Computed values

* wurtzite ZnTe (P63mc), +2.4% biaxial strain in the (10-10) plane: DFT-PBEsol lowest zone-center optical phonon frequency (negative if imaginary) 41.96 cm^-1
* SrGeCl6 (Fm-3m): hybrid DFT (HSE06) electron effective mass 0.47 m_e
* Lu2BiPO8 (C2): DFT-PBEsol G_Hill 42.94 GPa, polycrystalline Young's modulus (Hill) 118.0 GPa, Poisson's ratio (Voigt–Reuss–Hill average) 0.374, longitudinal sound velocity v_l (polycrystalline) 5.014 km s⁻¹, S-wave velocity of the polycrystalline material 2.249 km s⁻¹
* Rb2AuCuSe2 (C2/m), in the unit cell of Rb2AuCuTe2: DFT-PBEsol (remark: without LO-TO splitting) maximum zone-center phonon frequency (no LO-TO splitting) 305 cm^-1
* Ca2MgSe3 (Cc): DFT (r2SCAN) ε_s 6.4
* Ag4Pd4Ge (I4/mmm), in the unit cell of Cu4Ag4Ge: DFT (r2SCAN) lowest zone-center optical phonon frequency (negative if imaginary) 98.73 cm^-1
* Ni2Ge (dinickel germanide) (P6_3/mmc), (0001) biaxial strain, ε = -2%: DFT-PBEsol density of electronic states g(E) within roughly 0.2 eV on either side of the Fermi level 0.594 states/eV per atom, ΔE vs. the undeformed cell 13.89 meV atom⁻¹, average in-plane stress (tensile positive) -9.822 GPa
* Ba2Ca2P2O (I4/mmm): PBE0 computed minimum direct energy gap 1.836 eV
* FrLuS2 (P6_3/mmc): SCAN+rVV10 V/N 27.8 Å³/atom
* Sn2CuIn (P4/mmm): PET-OMat-S (machine-learned potential) V/N 23.4 Å³/atom
* CaTi2Pt2 (I4/mmm): DFT-PBEsol bulk modulus K 125 GPa
* NaAgO2 (C2/c): SevenNet-l3i5+D3(BJ) (machine-learned potential) (remark: without LO-TO splitting) maximum zone-center phonon frequency (no LO-TO splitting) 586 cm^-1